{"formula": "Mo₂W₂Ta", "sg": "R-3m", "xc": "EAM (force field)", "elastic stiffness constant C44 [GPa]": 122.7, "Hill-averaged Poisson ratio": 0.298, "longitudinal sound speed in the polycrystalline material [km s⁻¹]": 5.312, "isotropic aggregate VS [km s⁻¹]": 2.850, "Debye characteristic temperature from elastic data [K]": 374.6}
{"formula": "dialuminum trisulfide", "sg": "I4₁md", "xc": "SevenNet-0 (machine-learned potential)", "elastic stiffness constant C44 [GPa]": 16.89, "Hill-averaged Poisson ratio": 0.266, "longitudinal sound speed in the polycrystalline material [km s⁻¹]": 4.978, "isotropic aggregate VS [km s⁻¹]": 2.810, "Debye characteristic temperature from elastic data [K]": 319.3}
{"formula": "Ag₂RuV", "sg": "P4/nmm", "xc": "PET-OMAD-S (machine-learned potential)", "elastic stiffness constant C44 [GPa]": 67.96, "Hill-averaged Poisson ratio": 0.322, "longitudinal sound speed in the polycrystalline material [km s⁻¹]": 4.684, "isotropic aggregate VS [km s⁻¹]": 2.403, "Debye characteristic temperature from elastic data [K]": 324.4}
{"formula": "Au₄Nb", "sg": "I4/m", "xc": "r²SCAN", "elastic stiffness constant C44 [GPa]": 29.45, "Hill-averaged Poisson ratio": 0.434, "longitudinal sound speed in the polycrystalline material [km s⁻¹]": 3.500, "isotropic aggregate VS [km s⁻¹]": 1.192, "Debye characteristic temperature from elastic data [K]": 155.7}
{"formula": "Pt₂Zr₂GeSi", "sg": "R3m", "xc": "HSE", "elastic stiffness constant C44 [GPa]": 66.88, "Hill-averaged Poisson ratio": 0.307, "longitudinal sound speed in the polycrystalline material [km s⁻¹]": 5.195, "isotropic aggregate VS [km s⁻¹]": 2.739, "Debye characteristic temperature from elastic data [K]": 341.1}
{"formula": "Ca4Mg3", "sg": "R-3", "xc": "PET-MAD-S 1.6 (machine-learned potential)", "elastic stiffness constant C44 [GPa]": 10.52, "Hill-averaged Poisson ratio": 0.291, "longitudinal sound speed in the polycrystalline material [km s⁻¹]": 4.758, "isotropic aggregate VS [km s⁻¹]": 2.582, "Debye characteristic temperature from elastic data [K]": 266.6}
{"formula": "TiNbMo2", "sg": "Fm-3m", "xc": "GGA-PBEsol", "elastic stiffness constant C44 [GPa]": 36.25, "Hill-averaged Poisson ratio": 0.389, "longitudinal sound speed in the polycrystalline material [km s⁻¹]": 5.623, "isotropic aggregate VS [km s⁻¹]": 2.399, "Debye characteristic temperature from elastic data [K]": 321.9}
{"formula": "SnCaS₂", "sg": "P4/mmm", "xc": "r²SCAN", "elastic stiffness constant C44 [GPa]": 20.88, "Hill-averaged Poisson ratio": 0.262, "longitudinal sound speed in the polycrystalline material [km s⁻¹]": 5.224, "isotropic aggregate VS [km s⁻¹]": 2.966, "Debye characteristic temperature from elastic data [K]": 340.7}
{"formula": "BiLi₂CsBr₆", "sg": "R-3", "xc": "PET-OMat-S+D3(BJ) (machine-learned potential)", "elastic stiffness constant C44 [GPa]": 4.22, "Hill-averaged Poisson ratio": 0.292, "longitudinal sound speed in the polycrystalline material [km s⁻¹]": 2.369, "isotropic aggregate VS [km s⁻¹]": 1.284, "Debye characteristic temperature from elastic data [K]": 129.4}
{"formula": "RhPdZnGa", "sg": "P4mm", "xc": "SevenNet-l3i5 (machine-learned potential)", "elastic stiffness constant C44 [GPa]": 39.30, "Hill-averaged Poisson ratio": 0.444}
{"formula": "Mo₃Ta₄", "sg": "R-3m", "xc": "SevenNet-l3i5 (machine-learned potential)", "elastic stiffness constant C44 [GPa]": 47.41, "Hill-averaged Poisson ratio": 0.398, "longitudinal sound speed in the polycrystalline material [km s⁻¹]": 4.535, "isotropic aggregate VS [km s⁻¹]": 1.864, "Debye characteristic temperature from elastic data [K]": 243.9}
{"formula": "Pt₃PdSe₈", "sg": "R-3", "xc": "GGA-PBEsol", "remark": "doubtful: differences from other cells or methods may come from unequal k-meshes, smearings or other settings", "elastic stiffness constant C44 [GPa]": 36.08}